First-principles data

Task: estimate the r2SCAN result for LaIr2AlB (Cmcm).
Answer: magnitude of the Ir quadrupole coupling constant 293 MHz and highest-frequency Ir NQR line 147 MHz

Task: estimate the r2SCAN with spin–orbit coupling result for Fe2CoZnN (P4/mmm).
Answer: orbital moment μL of Fe for spins parallel to the c axis 0.059 μB, orbital moment μL of Zn for spins parallel to the c axis -0.002 μB and μ_orb of Fe (spins ∥ a) 0.048 μB